With HSE06 hybrid DFT, we obtain for ScAlGa₂O₆ in #146 a calculated lowest direct band-gap energy E_dir of 5.594 eV. With CHGNet 0.3.0 (machine-learned potential), we obtain for ordered AlP₀.₅Sb₀.₅ in #156 (-1% uniaxial strain along [11-20]) (remark: without LO-TO splitting) a top zone-centre optical mode of 360 1/cm.